DFT (LDA) run on orthorhombic Mn₂Hg₂S₃Te [Pmmm] (remark: not the ground state) finished: density of states within about 0.2 eV of the Fermi level = 0.254 states/eV per atom, spin polarisation near the Fermi level = 48.30 %, largest spin moment on one atom = 4.539 μB
GW (G₀W₀@PBEsol) run on FeMgIn3 [Pm-3m] (remark: not the ground state; doubtful) finished: density of states within about 0.2 eV of the Fermi level = 1.345 states/eV per atom
DFT-r2SCAN run on hexagonal BaRh₃Ge₂ [P6/mmm] (remark: doubtful) finished: density of states within about 0.2 eV of the Fermi level = 0.249 states/eV per atom
DFT-PBEsol run on trigonal W₂Ge [P-31m] finished: density of states within about 0.2 eV of the Fermi level = 0.514 states/eV per atom
DFT-PBEsol run on cubic V₃Cu [Pm-3m] finished: density of states within about 0.2 eV of the Fermi level = 1.594 states/eV per atom, mean Fermi velocity = 2.394 10⁵ m/s
DFT-PBEsol run on FeB-type manganese monoboride [Pnma], +0.75% biaxial strain parallel to (010) finished: density of states within about 0.2 eV of the Fermi level = 0.599 states/eV per atom, spin polarisation near the Fermi level = 34.05 %, largest spin moment on one atom = 1.818 μB, energy relative to the unstrained cell = 1.103 meV/atom, mean in-plane stress, positive in tension = 3.822 GPa
OFR2 run on tetragonal HfV₂N [P4/nmm] finished: density of states within about 0.2 eV of the Fermi level = 0.821 states/eV per atom
DFT-r2SCAN run on orthorhombic LaNi [Cmcm] finished: density of states within about 0.2 eV of the Fermi level = 0.824 states/eV per atom, mean Fermi velocity = 3.999 10⁵ m/s
MS0 run on tetragonal Nb₅Ir₄Pd [P4/mmm], uniaxial [001] strain of -2% finished: density of states within about 0.2 eV of the Fermi level = 0.778 states/eV per atom
vdW-DF2 run on cubic SrSnS₃ [Pm-3m] finished: density of states within about 0.2 eV of the Fermi level = 0.606 states/eV per atom, shear modulus (Hill average) = 20.48 GPa, Young's modulus (Hill average) = 53.12 GPa, elastic constant C11 = 90.29 GPa, elastic constant C12 = 20.31 GPa, elastic constant C44 = 14.08 GPa
DFT-r2SCAN run on Au5Pd2Zn [I4/mmm] finished: density of states within about 0.2 eV of the Fermi level = 0.342 states/eV per atom
DFT-r2SCAN run on trigonal In₂Al₇ [P-31m] finished: density of states within about 0.2 eV of the Fermi level = 0.351 states/eV per atom